Simulation summary

Task: estimate the LDA result for WSnTe2Se2 in P-1 (remark: doubtful: it includes the strain energy of another functional's geometry).
Answer: energy relative to the composition-weighted average of WSnTe4 and WSnSe4 in their Imma forms -2.86 meV per atom